Task: estimate the GGA-PBEsol result for YRhC in P42/mmc (on the lattice of YCoC).
Answer: bulk modulus 215 GPa

Q: What does r²SCAN give for Ti3MoPd2 in P-3m1 (at 4 GPa)?
A: The volume is 15.2 Å³ per atom.

Task: estimate the GGA-PBEsol result for MgTe<sub>2</sub>Zr in P6<sub>3</sub>/mmc, hexagonal.
Answer: shear modulus (Hill average) 36.04 GPa, Young's modulus (Hill average) 92.14 GPa, elastic constant C11 102.0 GPa, elastic constant C12 42.52 GPa and elastic constant C13 55.29 GPa

Q: What does r²SCAN give for O<sub>6</sub>Pb<sub>2</sub>RuTa in P4/mmm, tetragonal?
A: The energy of formation is -1.85 eV per atom.

Task: estimate the GGA-PBEsol result for Ag<sub>9</sub>NiTa<sub>2</sub> in P4/mmm, tetragonal (in the unit cell of Ta<sub>2</sub>Pt<sub>9</sub>Ni) (remark: doubtful).
Answer: net moment 0.15 μB per atom

Q: What does SCAN give for KZn2I5 in #5 (remark: doubtful: it includes the strain energy of another functional's geometry)?
A: The energy of formation is -1.03 eV per atom.

Task: estimate the GGA-PBEsol result for Co3IrGe4 in C2/m.
Answer: bulk modulus 161 GPa

Q: What does GGA-PBEsol give for cubic Laves phase Co<sub>2</sub>Nb (remark: doubtful: the average over energy may be far from the value at the Fermi level itself, and can even change the other way)?
A: The density of states within about 0.2 eV of the Fermi level is 1.555 states/eV per atom.